HfTiNbPd in P4mm, (110) surface, film 6.9 angstroms in thickness; PBEsol; density of states within about 0.2 eV of the Fermi energy 1.389 states/eV per atom
RhNi3 in Pm-3m; r²SCAN; density of states within about 0.2 eV of the Fermi energy 1.224 states/eV per atom; mean carrier speed at the Fermi energy 3.011 10⁵ m/s; electron spin polarization in an energy window around EF -68.31 %; maximum site-projected spin moment 0.874 μB
NiTe in R3m, (11-20) surface, film 15.5 angstroms in thickness; HSE06; density of states within about 0.2 eV of the Fermi energy 0.235 states/eV per atom
ordered Hf2Ge0.5Si0.5 in I422; PBEsol; density of states within about 0.2 eV of the Fermi energy 0.413 states/eV per atom; shear modulus (VRH average) 99.80 GPa; Young's modulus (Voigt–Reuss–Hill average) 244.5 GPa; C11 260.7 GPa; C12 91.88 GPa; C13 90.05 GPa
FeIrPt6 in I4/mmm; HISS; density of states within about 0.2 eV of the Fermi energy 0.376 states/eV per atom; electron spin polarization in an energy window around EF 7.04 %; maximum site-projected spin moment 3.881 μB
Zr2NbCN2 in I4/mmm; r²SCAN; density of states within about 0.2 eV of the Fermi energy 0.295 states/eV per atom
Ti2Rh6B in Fm-3m, (111) surface, 9.0 Å film; r²SCAN+rVV10; density of states within about 0.2 eV of the Fermi energy 0.916 states/eV per atom
TaMo5 in P-3m1; r²SCAN+SOC; density of states within about 0.2 eV of the Fermi energy 0.497 states/eV per atom
Pd6ZnSi in I4/mmm, (100) surface, film 4.0 angstroms in thickness; rev-vdW-DF2 (remark: doubtful); density of states within about 0.2 eV of the Fermi energy 0.573 states/eV per atom
Pd5Ni2 in I4/mmm, (100) surface, 4.0 Å film; r²SCAN+SOC; density of states within about 0.2 eV of the Fermi energy 1.077 states/eV per atom; maximum site-projected spin moment 0.999 μB; maximum on-site orbital magnetic moment (absolute value) 0.064 μB
YNi2Zn in Pmma; LDA; density of states within about 0.2 eV of the Fermi energy 0.707 states/eV per atom
LaRuCoB2 in I-4m2, (100) surface, film 9.4 angstroms in thickness; PBEsol; density of states within about 0.2 eV of the Fermi energy 0.523 states/eV per atom
Pt3Zn2 in P4/mmm, (110) surface, film 4.0 angstroms in thickness; BEEF-vdW; density of states within about 0.2 eV of the Fermi energy 0.580 states/eV per atom
TaNb2Ru5 in Pbam, (100) surface, 13.5 Å film; LDA; density of states within about 0.2 eV of the Fermi energy 0.726 states/eV per atom
Zr2PtSi2 in P4/mbm; LDA; density of states within about 0.2 eV of the Fermi energy 0.489 states/eV per atom
CaPtSi in P2_13, (001) surface, film 6.3 angstroms in thickness; HSEsol; density of states within about 0.2 eV of the Fermi energy 0.403 states/eV per atom
VMoAs4 in Cm, (010) surface, film 9.8 angstroms in thickness; HSE12s; density of states within about 0.2 eV of the Fermi energy 0.248 states/eV per atom
ScHfRhZn in P4mm; PBEsol; density of states within about 0.2 eV of the Fermi energy 0.796 states/eV per atom; mean carrier speed at the Fermi energy 3.208 10⁵ m/s; shear modulus (VRH average) 41.55 GPa; Young's modulus (Voigt–Reuss–Hill average) 111.9 GPa; C11 147.0 GPa; C12 115.6 GPa
MoIr2Co in I4/mmm, (100) surface, 5.7 Å film; HSE06; density of states within about 0.2 eV of the Fermi energy 0.578 states/eV per atom; electron spin polarization in an energy window around EF 6.49 %; maximum site-projected spin moment 2.459 μB
Ni5SiSe2 in I4/mmm, nanosheet, 2L; v2-sregTM; density of states within about 0.2 eV of the Fermi energy 0.565 states/eV per atom
Y3Te2S2 in C2/m; PBEsol; density of states within about 0.2 eV of the Fermi energy 0.258 states/eV per atom; shear modulus (VRH average) 30.09 GPa; Young's modulus (Voigt–Reuss–Hill average) 76.47 GPa; VRH Poisson's ratio 0.271; longitudinal sound velocity vl (polycrystalline) 4.288 km/s; polycrystalline shear wave velocity 2.405 km/s
TiV5 in C2/m; HSEsol; density of states within about 0.2 eV of the Fermi energy 1.210 states/eV per atom
La2PdCuGe2 in P-6m2, (11-20) surface, film 4.3 angstroms in thickness; optB88-vdW; density of states within about 0.2 eV of the Fermi energy 1.063 states/eV per atom
FePt4Pd in P4/mmm, (110) surface, film 5.8 angstroms in thickness; PBEsol; density of states within about 0.2 eV of the Fermi energy 1.375 states/eV per atom; electron spin polarization in an energy window around EF -6.48 %; maximum site-projected spin moment 3.213 μB
Au5Ag4In2 in Pbam, (100) surface, film 10.5 angstroms in thickness; PBEsol; density of states within about 0.2 eV of the Fermi energy 0.338 states/eV per atom
HfZr4C4 in I4/m, (001) surface, 9.3 Å film; r²SCAN (remark: doubtful); density of states within about 0.2 eV of the Fermi energy 0.327 states/eV per atom
Ir2CoZn in P4mm, (110) surface, film 3.8 angstroms in thickness; r²SCAN; density of states within about 0.2 eV of the Fermi energy 0.915 states/eV per atom; electron spin polarization in an energy window around EF -4.04 %; maximum site-projected spin moment 1.916 μB
MgZr2Mo in P4/mmm, (110) surface, film 9.6 angstroms in thickness; LDA; density of states within about 0.2 eV of the Fermi energy 1.121 states/eV per atom
AgAl in P4/nmm, (100) surface, film 8.6 angstroms in thickness; r²SCAN; density of states within about 0.2 eV of the Fermi energy 0.364 states/eV per atom
RhNi3Si2 in Pmc2_1, (010) surface, film 13.8 angstroms in thickness; r²SCAN; density of states within about 0.2 eV of the Fermi energy 0.294 states/eV per atom
Sc2Zn2Sn in P4/mbm; r²SCAN (remark: doubtful); density of states within about 0.2 eV of the Fermi energy 0.425 states/eV per atom
LaAuAs in P3m1, (11-20) surface, film 4.4 angstroms in thickness; MS-PBEl (remark: doubtful); density of states within about 0.2 eV of the Fermi energy 0.644 states/eV per atom